Computed values

* 3C-SiC (space group F-43m), Y on C's site: r2SCAN meta-GGA (remark: this charge state isn't settled) Q_Bader(Y), q = +1 1.43 e
* F-covered bixbyite Y₂O₃(111) with 3.1 F atoms per nm², top Y atom (originally bonded to 3 O and 3 F) carrying 1 Cl (the surface has 1 F fewer), 1.94 nm² surface cell: r2SCAN+rVV10 Bader charge q of the yttrium atom 2.22 e, Δz of the Y atom (positive outward) -0.01 Å, shortest Y–surface bond length 2.16 Å, number of bonds still linking the Y atom to the surface 5